| formula | symmetry | method | total magnetic moment per atom [Bohr magnetons per atom] |
|---|---|---|---|
| Cs2CuAuBr6 | I4/mmm | r2SCAN+rVV10 | 0.00 |